VCr (Pm-3m) by PBEsol (remark: doubtful) => mixing energy relative to V and Cr in the Im-3m structure -86.53 meV atom⁻¹